{"formula": "GaEt3 adsorbed on Si0.5Ge0.5(100), with OH on each dimer's Si and H on its Ge, on alternate sides of the row", "case": "non-dissociative adsorption, θ = 0.82 nm⁻²", "xc": "rev-vdW-DF2//r2SCAN+rVV10", "remark": "not checked against measurements; one random arrangement of the alloy", "adsorption energy, defined as E(adsorbate/surface) − E(surface) − E(free adsorbate) [eV]": -0.94}
{"formula": "amorphous InGaZnO4 quenched at 3 K/ps", "case": "Ga atom (bonded to 4 O; 2.87 Å from the defect) at an O vacancy (charge +2; the missing O was bonded to 1 In, 1 Ga and 2 Zn; nearest metals Zn at 2.1 Å, Zn at 2.2 Å, Ga at 2.2 Å, In at 2.3 Å and Ga at 2.9 Å)", "xc": "r2SCAN meta-GGA", "remark": "not checked against measurements; a learned potential made the glass; without the cell's charged background, about 0.2 eV higher per unit of positive charge; with the core hole its sign may differ", "ΔEB(Ga 1s, initial state) with respect to the pristine-film Ga average [eV]": -0.34, "ΔEB(Ga 1s, initial state) with respect to the same site in the defect-free cell [eV]": 0.04}
{"formula": "gaseous C(OH)2", "case": "name: dihydroxocarbon", "xc": "ωB97M-V//ωB97X-D3(BJ)", "O 2p component of the MO hosting the attached electron after dissociation of the anion [%]": 38, "C 2p component of the MO hosting the attached electron after dissociation of the anion [%]": 23, "C 2s component of the MO hosting the attached electron after dissociation of the anion [%]": 20, "excess-electron orbital weight outside the occupied shells of the isolated atoms (dissociated anion) [%]": 19, "excess-electron orbital RMS radius, dissociated anion [Å]": 1.7}
{"formula": "(323) twin boundary in θ-CuAl2", "xc": "r2SCAN meta-GGA", "remark": "not checked against measurements", "work of separation of the interface [J/m2]": 2.20}